DFT results

formula  space group  case  functional  remark  result
CoPdNi2  R3m  -  PET-OMat-S (machine-learned potential)  without LO-TO splitting  highest zone-center phonon frequency 295 cm-1
BeFeSi  I4mm  -  HSE06  -  calculated band gap 1.50 eV
Pd6AuIn8  R-3  (0001) face, thickness t = 11.0 Å  r2SCAN  -  work function 4.22 eV
As2SSe2  R-3m  neutral As antisite on the S site (AsS), pure-element reservoirs, 35-atom supercell  rev-vdW-DF2  -  formation energy 1.21 eV
Ti4Ga5Sn  P4/m  Hg incorporated on the Ga sublattice (HgGa) (next to 5 Ga, 1 Sn and 6 Ti), 1 out of 15  PET-OMat-S (machine-learned potential)  -  substitution energy 0.92 eV
indium tantalate (InTaO4)  Cmmm  neutral O-site vacancy (VO) (next to 1 In and 2 Ta), 24-atom supercell  PBEsol  -  mean outward shift of the defect site's first shell of neighbours -0.203 Å; largest shift of a host atom 0.911 Å
K2NaScF6  -  thin film exposing the (100) face, approximately 12 Å thick  HSE06  -  electron affinity 1.33 eV
Mo2Al  P-3m1  neutral Al antisite on the Mo site (AlMo), 27-atom supercell  r2SCAN  -  density of states within about 0.4 eV of the Fermi level 0.455 states/eV per atom
Ti2GaC  R-3m  -  r2SCAN  -  density of states within about 0.4 eV of the Fermi level 0.361 states/eV per atom
Ta3NbCr3  P-6m2  -  PET-OMat-S (machine-learned potential)  -  bulk modulus 219 GPa
NbW2S5Te  Cm  -  HSE06+D3(BJ)  -  formation energy -0.94 eV/atom
La2Au4Ga3Sb  P-4m2  neutral Ga interstitial, 30-atom cell, from the pure elements  BEEF-vdW  doubtful: it includes the strain energy of another functional's geometry  formation energy 1.83 eV